Simulation summary

At the rev-vdW-DF2 level, the reaction SiH3* → SiH2* + H* on W(110) shows a silicon-hydrogen distance in the activated complex (bond being broken) of 2.19 Å, a ν‡ (magnitude of the imaginary frequency, fixed slab) of 431 1/cm and a q<sub>Bader</sub>(ads) at the TS of -0.60 e.
According to HSE06 + Boltzmann transport with a constant relaxation time, As3 Sn4 (R-3m, #166) (r2SCAN-optimized geometry) (remark: the same calculation in r2SCAN missed its lab check on Hall coefficients for a constant mean free path; without dispersion, so weakly bound layers or chains may lie too far apart; the mean Hall coefficient's sign depends on the scattering that is assumed) has a normal Hall coefficient at 295 K (low field along a, negative for n-type conduction) of -1.56 ×10⁻¹⁰ m³/C, a low-field ordinary R<sub>H</sub> (295 K, H ∥ c) of -3.50 ×10⁻¹⁰ m³/C and a 295 K ordinary Hall coeff. (low field, avg. over directions, − for electrons, + for holes) of -2.20 ×10⁻¹⁰ m³/C.
At the rev-vdW-DF2//r2SCAN+rVV10 level, Si(111), with one H on each top Si atom, after adsorbing 5.2 HCl per nm² (1.15 nm² cell) (remark: a rebuilt layer, which a real surface needn't reach; r2SCAN+rVV10 missed its lab check on level shifts) shows a ΔE<sub>vac</sub> vs. the unmodified surface (referenced to the potential deep in the slab) of 0.61 eV.
At the optB88-vdW//rev-vdW-DF2 level, CHCHCCHC* + O* → CCHCCHC* + OH* on Ni(111) (remark: not checked against measurements) shows an energy of reaction with all species adsorbed separately of 0.35 eV.
According to RPBE//rev-vdW-DF2, AlCpI2 adsorbed on Al-terminated Al3Ti(110) (remark: the same calculation in rev-vdW-DF2 missed its lab check; some starts fell apart, so it may be short-lived) has an adsorption energy (negative values indicate binding) of -1.00 eV and a formation energy relative to Al(s), CH<sub>4</sub>(g), HI(g) and H<sub>2</sub>(g) of 3.62 eV.
According to RPBE-D3//r2SCAN+rVV10, SF<sub>6</sub>/H/Si<sub>0.5</sub>Ge<sub>0.5</sub>(100)-(2×1) with 1 ML H, i.e. one H per surface dimer atom (coverage 0.82 per nm², reacted: split into SF4 (unbound) and 2 × F (on Si), 2 S-F bonds opened) (remark: not checked against measurements; one random arrangement of the alloy; other products may be lower) has an energy change on reactive adsorption of the gas-phase molecule (negative if exothermic) of -3.95 eV.
At the LAK on r2SCAN geometries level, GaN (P63mc) with Be on 2.08% of the Ga sites (9.2×10²⁰ cm⁻³) (periodic array of neutral dopants, at the undoped r2SCAN lattice, no spin-orbit coupling) (remark: not checked against measurements) shows a Fermi velocity relative to that of the undoped band, corrected for supercell zone folding of 0.98, a fraction of spectral weight remaining in the unfolded band at the Fermi surface (FS) of 94 %, a Be-derived fraction of the band at the Fermi level E<sub>F</sub> of 0.5 % and a projected weight of the undoped band on the atom to be replaced, at the Fermi surface of 0.5 %.
According to r2SCAN on PBEsol geometries, randomly distributed Ni vacancies in Al3 Ni2 (P-3m1, #164) (6.0 defects per 100 lattice sites, i.e. 15% of the Ni sublattice) has a rough proportion of the projected density of states (PDOS) at the Fermi energy due to aluminum of 20 % and a rough proportion of the projected density of states (PDOS) at the Fermi energy due to nickel of 80 %.
At the RPBE//r2SCAN+rVV10 level, the reaction AsH3(g) → AsH2* + H* (dissociative adsorption) at the two atoms of one dimer (bare Ge and bare Ge) on clean Si<sub>0.75</sub>Ge<sub>0.25</sub>(001)-(2×1) surface, pseudomorphically strained to Si (−1.0% strain) (2.36 nm² slab cell) (remark: not checked against measurements; one random arrangement of the alloy; the adsorbed state is at another site) shows a ΔE<sub>ads</sub> before reaction (negative if bound) of -0.36 eV.
According to PBEsol on rescaled r2SCAN geometries, a pair of substitutional Ta and Cl atoms on the Cu sublattice of Cu (Fm-3m, #225) (periodic simulation cell of 108 sites) (remark: not checked against measurements; the interaction reaches far, so further shells and periodic images may matter; only an order of magnitude, with no vibrational entropy) has a log₁₀ K<sub>eq</sub> for the pairing reaction X + Y ⇌ XY at 100 °C (dilute limit, concentrations normalized per host atom) of 2.9 and a log₁₀ K<sub>eq</sub> for the pairing reaction X + Y ⇌ XY at 400 °C (dilute limit, concentrations normalized per host atom) of 2.3.
According to r2SCAN+rVV10//rev-vdW-DF2, SiH<sub>2</sub>I<sub>2</sub>/C54-TiSi<sub>2</sub>(111) (Si-terminated) (remark: the same calculation in rev-vdW-DF2 missed its lab check; a pose with a barely broken bond is lower; some starts fell apart, so it may be short-lived) has an adsorption energy (negative values indicate binding) of -0.50 eV and a formation energy taking HI(g), SiH<sub>4</sub>(g) and H<sub>2</sub>(g) as reference states of -1.91 eV.
According to HSE06, an O vacancy near the interface of amorphous HfO2 on amorphous In3GaZn2O8 (3.3 Å into the amorphous HfO2 from interface 1, at a site bonded to 4 Hf) (remark: one site in one model; shallow levels aren't counted; a nearby site is lower; a lower state of another sort isn't counted; includes a wider rearrangement of the stack; a lower structure may be missing) has a stable charge q between the valence and conduction band edges of a-In<sub>3</sub>GaZn<sub>2</sub>O<sub>8</sub> of 2 e.